Calculated properties

Formula & Space group & System & Functional & Remark & E_f [eV] \\
\hline
CrTl2AgCl6 & C2/m & neutral Cr self-interstitial, 30-atom cell, from the pure elements & r2SCAN+rVV10 & doubtful: it includes the strain energy of another functional's geometry & 0.67 \\
Ga8PAs7 & Fmm2 & neutral Ga on the As site (site 2 of 3), 32-atom cell, from the pure elements & r2SCAN & doubtful: the k-mesh, or the interpolation on it, may be too coarse & 2.15 \\